formula & symmetry & case & theory & volumetric change [%] \\
\hline
MgTiO$_3$ & P4mm, #99 & at a pressure of 15 GPa & DFT (LDA) & -11.62 \\